{"compound": "Ti3Au2C2", "space_group": "R-3m", "system": "(0001) slab", "method": "r2SCAN", "electron work function [eV]": 3.6}
{"compound": "Sc2CuSi2", "space_group": "P4/mbm", "system": "(310) surface", "method": "r2SCAN", "electron work function [eV]": 3.8}
{"compound": "Pt3Ga2Si4", "space_group": "Pmmn", "system": "(010) slab", "method": "r2SCAN", "electron work function [eV]": 5.0}
{"compound": "Ta5Ge3", "space_group": "I4/mcm", "system": "(001) slab", "method": "r2SCAN", "electron work function [eV]": 3.9}
{"compound": "Ti3Ru6AlSi2", "space_group": "Immm", "system": "(010) slab", "method": "r2SCAN", "electron work function [eV]": 4.5}
{"compound": "B20 CoSi", "space_group": "P213", "system": "(110) surface, no spin", "method": "r2SCAN+rVV10", "electron work function [eV]": 5.1, "measured": "CoSi (P213): work function = 4.87 eV (polycrystal)"}
{"compound": "Nb3W2Si3C", "space_group": "P63/mcm", "system": "(11-20) surface", "method": "r2SCAN", "electron work function [eV]": 4.5}
{"compound": "NiIn4", "space_group": "Cmce", "system": "(110) surface, no spin", "method": "r2SCAN+rVV10", "electron work function [eV]": 4.0}